Simulation summary

Calculations on MoRu5 [P-62m, #189] with PBEsol+DMFT yield a largest lasting magnetic moment of any d shell in the paramagnetic regime of 0.098 μ_B, a maximum instantaneous local moment of a d shell of 1.776 μ_B and a quasi-particle mass in units of the bare band mass of 1.167.
With PBEsol+DMFT, we obtain for C15 TaV2 [Fd-3m] a largest lasting magnetic moment of any d shell in the paramagnetic regime of 0.222 μ_B, a maximum instantaneous local moment of a d shell of 1.868 μ_B and a quasi-particle mass in units of the bare band mass of 1.166.
With PBEsol+DMFT, we obtain for Mn3Ir [Pm-3m, #221] a largest lasting magnetic moment of any d shell in the paramagnetic regime of 3.724 μ_B and a maximum instantaneous local moment of a d shell of 3.859 μ_B.
With PBEsol+DMFT, we obtain for LaTaNbIr2 [I-4m2, #119] a largest lasting magnetic moment of any d shell in the paramagnetic regime of 0.075 μ_B, a maximum instantaneous local moment of a d shell of 1.717 μ_B and a quasi-particle mass in units of the bare band mass of 1.024.
Calculations on Cs2TlVSe4 [I-42m, #121] with PBEsol+DMFT yield a largest lasting magnetic moment of any d shell in the paramagnetic regime of 0.055 μ_B and a maximum instantaneous local moment of a d shell of 1.748 μ_B.
Calculations on Ca2Co4B4ON [Cmmm, #65] (+2.4% axial strain along [100] at fixed cross-section) with PBEsol+DMFT yield a largest lasting magnetic moment of any d shell in the paramagnetic regime of 0.188 μ_B, a maximum instantaneous local moment of a d shell of 1.411 μ_B and a quasi-particle mass in units of the bare band mass of 1.464.
Calculations on Fe2AlGe [Fm-3m, #225] with PBEsol+DMFT yield a largest lasting magnetic moment of any d shell in the paramagnetic regime of 0.258 μ_B, a maximum instantaneous local moment of a d shell of 1.637 μ_B and a quasi-particle mass in units of the bare band mass of 1.425.
Calculations on MoW2Mn6Pt3 [C2/m] with PBEsol+DMFT yield a largest lasting magnetic moment of any d shell in the paramagnetic regime of 1.099 μ_B, a maximum instantaneous local moment of a d shell of 2.279 μ_B and a quasi-particle mass in units of the bare band mass of 2.334.
With PBEsol+DMFT, we obtain for Ti5S4 [I4/m, #87] a largest lasting magnetic moment of any d shell in the paramagnetic regime of 0.211 μ_B, a maximum instantaneous local moment of a d shell of 1.625 μ_B and a quasi-particle mass in units of the bare band mass of 1.246.
With PBEsol+DMFT, we obtain for MnMo2Al3 [Cmmm] (remark: not the ground state) a largest lasting magnetic moment of any d shell in the paramagnetic regime of 2.535 μ_B and a maximum instantaneous local moment of a d shell of 2.990 μ_B.
Calculations on Nb6C2O3N [Cm, #8] with PBEsol+DMFT yield a largest lasting magnetic moment of any d shell in the paramagnetic regime of 0.102 μ_B, a maximum instantaneous local moment of a d shell of 1.639 μ_B and a quasi-particle mass in units of the bare band mass of 1.091.
Calculations on Sc2Mn3Fe [R-3m, #166] with PBEsol+DMFT yield a largest lasting magnetic moment of any d shell in the paramagnetic regime of 0.703 μ_B, a maximum instantaneous local moment of a d shell of 2.169 μ_B and a quasi-particle mass in units of the bare band mass of 1.764.
Calculations on rhodium [P6_3/mmc, #194] (biaxially strained by +2% in the (0001) plane, cell otherwise fixed) with PBEsol+DMFT yield a largest lasting magnetic moment of any d shell in the paramagnetic regime of 0.169 μ_B, a maximum instantaneous local moment of a d shell of 1.339 μ_B and a quasi-particle mass in units of the bare band mass of 1.259.
With PBEsol+DMFT, we obtain for Ti2CuAg3 [P-6m2] a largest lasting magnetic moment of any d shell in the paramagnetic regime of 0.304 μ_B, a maximum instantaneous local moment of a d shell of 1.710 μ_B and a quasi-particle mass in units of the bare band mass of 1.256.
With PBEsol+DMFT, we obtain for tricobalt nitride [P6_322, #182] a largest lasting magnetic moment of any d shell in the paramagnetic regime of 0.517 μ_B, a maximum instantaneous local moment of a d shell of 1.554 μ_B and a quasi-particle mass in units of the bare band mass of 2.064.
With PBEsol+DMFT, we obtain for Fe2CoPd [Cmmm] a largest lasting magnetic moment of any d shell in the paramagnetic regime of 2.323 μ_B and a maximum instantaneous local moment of a d shell of 2.645 μ_B.